Calculated properties

crystal	symmetry	system	functional	remark	result	experimental value
Co3 Mn1 Ni2 Pt2	P-4m2	P = 4 GPa	r²SCAN+rVV10	-	density of states within about 0.2 eV of the Fermi level 0.562 states/eV per atom; spin polarisation near the Fermi level -50.79 %; largest spin moment on one atom 3.728 μB	-
Au1 Ca1 Cu1 La1	F-43m	-	DFT (r2SCAN)	-	density of states within about 0.2 eV of the Fermi level 0.677 states/eV per atom; mean Fermi velocity 4.850 10⁵ m/s; shear modulus (Hill average) 23.30 GPa; Young's modulus (Hill average) 62.10 GPa; elastic constant C11 91.88 GPa; elastic constant C12 46.75 GPa	-
Ag3 Pd2 Sn1	C2	P = 10 GPa	hybrid DFT (HSE06)	-	density of states within about 0.2 eV of the Fermi level 0.266 states/eV per atom	-
Sr6IrO	P-31m	+1.6% uniaxial strain along [0001]	r²SCAN+SOC	-	density of states within about 0.2 eV of the Fermi level 0.647 states/eV per atom; energy relative to the unstrained cell 1.986 meV/atom; uniaxial stress, positive in tension 0.938 GPa	-
D022 VPt3	-	-1.5% equibiaxial strain in (100)	DFT (r2SCAN)	-	density of states within about 0.2 eV of the Fermi level 0.777 states/eV per atom; mean Fermi velocity 3.838 10⁵ m/s; spin polarisation near the Fermi level 44.74 %; largest spin moment on one atom 1.250 μB; energy relative to the unstrained cell 7.673 meV/atom; mean in-plane stress, positive in tension -5.543 GPa	unstrained VPt3 (phase not stated): ordered moment = 1 μB (for V, 1.7 K, atomically ordered)
Ag2 Mg3 Sn1 Zr2	Fmmm	-	DFT (LDA)	-	density of states within about 0.2 eV of the Fermi level 0.622 states/eV per atom	-
Cr3 Sb2 V3	R32	keeping the V3Mo3Sb2 lattice	MGGAC	doubtful	density of states within about 0.2 eV of the Fermi level 0.629 states/eV per atom; spin polarisation near the Fermi level -7.70 %; largest spin moment on one atom 3.167 μB	-
Cd1 Ce1 Zn1	P63/mmc	-	hybrid DFT (HSE06)	-	density of states within about 0.2 eV of the Fermi level 0.481 states/eV per atom; spin polarisation near the Fermi level 38.58 %; largest spin moment on one atom 1.144 μB	-
Cu3 O5 Sr2	Cmmm	uniaxially strained by +1.6% along [100], zero transverse strain	DFT (r2SCAN)	-	density of states within about 0.2 eV of the Fermi level 0.318 states/eV per atom; energy relative to the unstrained cell 2.711 meV/atom; uniaxial stress, positive in tension 4.064 GPa	-
As1 Bi2 Cs1 Zn4	P4/mmm	-	DFT (r2SCAN)	-	density of states within about 0.2 eV of the Fermi level 0.142 states/eV per atom	-
Ir5 Ni2 Pt3	Cm	ordered Cm structure with 50% unlike-atom pairs	DFT-PBEsol	-	density of states within about 0.2 eV of the Fermi level 1.318 states/eV per atom; energy relative to the Cm order with 52% unlike pairs 3.017 meV/atom	-
Co3 Hf2 Ni1 Si4	C222	-	HISS	-	density of states within about 0.2 eV of the Fermi level 0.314 states/eV per atom	-
Al1 Pd5	Cmmm	-	WC	doubtful: the average over energy may be far from the value at the Fermi level itself, and can even change the other way	density of states within about 0.2 eV of the Fermi level 0.894 states/eV per atom	-
Fe2 Pd1 Ti3	P4/mmm	+3% equibiaxial strain in (001)	WC	-	density of states within about 0.2 eV of the Fermi level 0.908 states/eV per atom	-
As2 Hg4 Sr1	R-3m	-2.4% [11-20] uniaxial strain	DFT-PBEsol	-	density of states within about 0.2 eV of the Fermi level 0.310 states/eV per atom; uniaxial stress, positive in tension -0.548 GPa	-
As3 Ga4 N1	Cm	[010]–[100] shear strain: +2.25%	DFT (LDA)	-	density of states within about 0.2 eV of the Fermi level 0.052 states/eV per atom	-